Task: estimate the r2SCAN+D3(BJ) result for a lanthanum-for-hafnium substitution in monoclinic HfS$_{3}$ (space group P2$_{1}$/m) (1 in 8).
Answer: net spin moment of the cell 1 μB and largest spin moment on one atom 0.078 μB

Task: estimate the DFT (PBEsol) result for a neutral Sc vacancy (site 2 of 5) in Sc7AlN8 (space group P2/m) (32-atom cell) (remark: doubtful).
Answer: net spin moment of the cell 0.226 μB and largest spin moment on one atom 0.035 μB